{"compound": "PdPt₂", "space_group": "P-3m1", "system": "constrained to the PdNi₂ lattice", "method": "PET-OMat-S (machine-learned potential)", "remark": "without LO-TO splitting", "highest optical phonon frequency at Γ [1/cm]": 319}